DFT results

w-Al0.67Sc0.33N(0001) capacitor (Mo(110) electrodes, shorted, V = 0), 8 cation planes thick, ordered alloy with zigzag chains of the rarer cation, bcc Mo strained to fit the film, abrupt single-domain model, with 1/3 N added for each outermost cation at its top interface, polarized away from the top interface / LDA on r2SCAN+rVV10 geometries (remark: not checked against measurements; an electrode reconstructed) / E⊥ in the film (normal to the film plane, negative if opposing P): 1.2 MV/cm
zero-bias MIM junction of FE Hf0.5Zr0.5O2(001) (Pca2_1) with W(110) on both sides, 8 cation planes thick, ordered alloy, bcc W strained to fit the film, single domain, polarization counted from cubic fluorite, with Sn in place of all the outermost cations at its top interface, polarized toward the top interface / r2SCAN+rVV10 (remark: not checked against measurements; an interface reacted) / E⊥ in the film (normal to the film plane, negative if opposing P): 3.4 MV/cm